DFT (r2SCAN) predicts that vacancy-mediated migration of Be in silver [Fm-3m, No. 225] (substitutional on the Ag site, paired with V_Ag) has a Bader atomic charge of beryllium in the transition-state configuration of 1.06 e, a m_Be at the TS of 0 Bohr magnetons, a saddle-point relaxation volume of -10.9 Å^3 and a minimum Be-Ag distance at the transition state of 2.43 Å. DFT (r2SCAN) gives vacancy-mediated migration of Be in TiTaN2 [I4_1/amd, No. 141] (ordered compound, not a random alloy, X_N–V_N pair (X = migrating atom)) a Bader atomic charge of beryllium in the transition-state configuration of 0.20 e, a m_Be at the TS of 0 Bohr magnetons, a saddle-point relaxation volume of 7.5 Å^3, a minimum Be-Ti distance at the transition state of 2.15 Å and a minimum Be-Ta distance at the transition state of 2.17 Å. DFT (r2SCAN) gives Be migration by the vacancy mechanism in RuTi [Pm-3m] (on Ru's site, paired with a vacancy of Ru) (remark: a structure wasn't relaxed in its final electronic state) a Bader charge of Be in the lowest-energy configuration of 0.12 e, a μ(Be) in the lowest-energy state of 0 Bohr magnetons, a relaxation volume Ω_rel of the lowest-energy state of -5.6 Å^3, a nearest beryllium-titanium separation in the lowest-energy state of 2.63 Å and a nearest beryllium-ruthenium separation in the lowest-energy state of 3.01 Å. DFT (r2SCAN) predicts that S_N-Be_B in boron nitride [F-43m, No. 216] (charge 0, atom: Be with 3 N at 1.61 Å and 1 S at 1.85 Å, part of the defect) has a Be Bader charge q (ground state) of 1.64 e.